Computed values

r²SCAN+rVV10 predicts that the band of the Si-H stretch of SiH bonded to three Si (2 modes per cell) at the reacting site after the step Si-H* + Hf(NEtMe)4 → Si-Hf(NEtMe)3* + HNEtMe on dimerized Si(100) slab (2×1 reconstruction, one terminal H per dimer atom) (1.2 nm² cell) (remark: not checked against measurements; this method's intensities are noisy on Si and Ge, and weak ones by twofold or more; the product may have lower forms) has a surface-normal component of the infrared intensity per cell of 29 km/mol.